Q: What does HISS give for a Ni substitutional on Hf (NiHf) in HfSiO4 [I4_1/amd, #141] (N↑ − N↓ equivalent to 2 μB at q = -2 and 1 μB at q = -3) (remark: the carrier changes its orbital on the way; such barriers missed their lab check, and real ones can be far lower)?
A: The classical capture barrier from the configuration-coordinate curves (electron capture at charge -2) is 0.02 eV and the Marcus capture barrier (electron capture at charge -2) is 0.01 eV.

Task: estimate the TASK on r2SCAN geometries result for InAlP2:Si (P-4m2, 12.5% of In sites, [Si] = 1.4×10²¹ cm⁻³) (ordered alloy, neutral dopants in a periodic supercell, undoped r2SCAN lattice parameters, without SOC) (remark: the same calculation in HSE06 missed its lab check).
Answer: optical effective mass (undoped host with as many electrons in rigid bands) 0.455 m_e and unscreened plasma energy (undoped host with as many electrons in rigid bands) 2.03 eV

Task: estimate the optB88-vdW//rev-vdW-DF2 result for the reaction RuCp(CO)2* → Ru(CO)2* + (Cp)* on Ru(10-11) (remark: the same calculation in rev-vdW-DF2 missed its lab check; a much lower path may exist; DFT didn't follow the whole path).
Answer: activation barrier from the adsorbed reactant 1.41 eV

Q: What does LC-ωPBE-D3(BJ)/SMD//B3LYP-D4 give for the aqueous cleavage of the Sc-N bond of ScF2(H2O)-NHSc(OH)2(H2O) (a cluster model of ScN) by H2O2 (keeping its O-O bond) (3 further explicit waters, etchant at 1 mol/L, a path on which the metal first binds the new group) (remark: this method missed its lab check; the change with temperature is unreliable; the metal has fewer neighbors than in many solids, so may react far more easily than its film; the metal may hold too few waters; ωB97M-V's barriers on metals are below measured ones; forms with a further bridge, which can be much lower, were left out)?
A: The log10 of the Eyring rate per bond in s⁻¹ (80 °C, 1 mol/L of etchant) is 6.2.

Q: What does HSE06 on r2SCAN geometries give for a Ga atom (bonded to 4 O; 2.86 Å from the defect) at interstitial H (charge +1; as a hydroxyl; nearest metals Ga at 2.4 Å, In at 2.6 Å, Ga at 2.9 Å, In at 2.9 Å and In at 3.1 Å) in amorphous In-Ga oxide (In:Ga = 2:1) (remark: such values missed their lab check; a learned potential made the glass)?
A: The quadrupole coupling C_Q of ⁷¹Ga is 14.0 MHz.

Q: What does r2SCAN+rVV10 give for Cu_3 cluster on Si(111):H with each top-layer Si atom bonded to one H (remark: this method missed its lab check; reactions weren't searched for, so a lower one may exist)?
A: The energy of a form that breaks surface bonds, relative to the lowest intact form is -1.19 eV.

Q: What does r2SCAN with semicore states give for an O atom (bonded to 3 In at 2.02 to 2.15 Å) in amorphous In-Ga-Zn-O (In:Ga:Zn = 1:1:2) (pristine structure from quench run 7) (remark: such values missed their lab check; a learned potential made the glass)?
A: The quadrupole coupling C_Q of ¹⁷O is 4.50 MHz.

Task: estimate the DD-RSH-CAM result for Rh on Mg's site in Mg3CdTe4 [P-43m] (an ordered alloy).
Answer: emission width at 300 K (hole capture at charge -1) 0.31 eV

Q: What does r²SCAN give for Zn/Si co-substituted GaN in the layered hexagonal phase, kept flat, with cation-site fractions of 8.33% and 8.33%, respectively (in-plane lattice fixed to that of wurtzite (0001) at -2% biaxial strain, one Ga40Zn4Si4N48 special quasirandom structure) (remark: not checked against measurements)?
A: The lattice constant a is 3.106 Å and the lattice constant c is 5.449 Å.

Task: estimate the RPBE result for HfB2 [P6/mmm, #191] (AlB2-type phase, under pure shear stress on (0001) along [1-100]).
Answer: true shear stress (at 21% shear strain) 37.9 GPa

Task: estimate the HSE06-D3(BJ) result for the band of the O-H stretch of OH bonded to Si (one mode per cell) at the reacting site after the step O-HfCl3* + H2O2 → O-HfCl2(OOH)* + HCl (earlier: HfCl4 binds at O-H and loses Cl as HCl) on low-cristobalite SiO2(101) (single-silanol coverage: 4.9 nm⁻²) (computational cell 1.6 nm² in area) (remark: the product may have lower forms).
Answer: mean length of the stretching bonds 0.959 Å

Q: What does r2SCAN on HSE06 geometries give for a Ca–S defect pair (CaHf–SO) in monoclinic HfO2 [P2_1/c, #14] (charge +1, spin 1/2, on the O site with 3 Hf at a mean 2.08 Å, about C1 symmetry, nucleus: S with 1 O at 1.64 Å, 2 Hf at 2.50 to 2.60 Å and 1 Ca at 2.68 Å, part of the defect and with the most spin) (remark: this charge is never the stable one; the sign means little, as η is near 1)?
A: The quadrupole coupling eQVzz/h of ³³S is -47.2 MHz.

Q: What does binary-encounter-Bethe (BEB) theory on Hartree-Fock orbitals with an ωB97M-V threshold give for gaseous TeF4 (name: tellurium tetrafluoride) (remark: this method missed its lab check)?
A: The peak total electron-impact ionization cross section is 6.96 Å².

Task: estimate the rev-vdW-DF2 result for a bilayer of GaSe-type Ga2SeTe (Se-Ga-Ga-Te from the bottom) on SnSe2 sliding from AbC AccA to AbC BaaB stacking (stacking written from the bottom layer up, anion sites capitalized, lattice mismatch fully accommodated by strain) (remark: not checked against measurements; rough, as the gap is nearly or fully closed; sensitive to the choice of valence shells).
Answer: interlayer binding energy (in AbC BaaB stacking) 16.45 meV/Å², sliding barrier (out of AbC BaaB stacking) 18.19 meV per unit cell, sliding barrier per area (out of AbC BaaB stacking) 1.387 meV/Å², sliding barrier (out of AbC AccA stacking) 17.83 meV per unit cell and peak interlayer shear stress (out of AbC BaaB stacking) 328 MPa

Task: estimate the DD-PBE0 on HSE06 geometries result for Si on P's site in zinc-blende InP [F-43m] (charge 0, spin 1/2, about Cs symmetry, nucleus: In with 3 P at 2.55 to 2.59 Å and 1 Si at 2.56 Å, 2.56 Å from the atom with the most spin, mean of 2 alike) (remark: sensitive to the k-mesh; the isotropic part lacks core polarization).
Answer: isotropic ¹¹⁵In hyperfine coupling a -41.7 MHz and axial ¹¹⁵In hyperfine coupling b (A∥ = a + 2b) 8.35 MHz

Q: What does HSE06 give for a Sb substitutional on Ga (SbGa) in zinc blende GaAs [F-43m, #216] (N↑ − N↓ equivalent to 1 μB at q = +1 and 0 μB at q = 0)?
A: The transition level above valence band (+1/0) is 1.11 eV and the transition level below conduction band (+1/0) is 0.24 eV.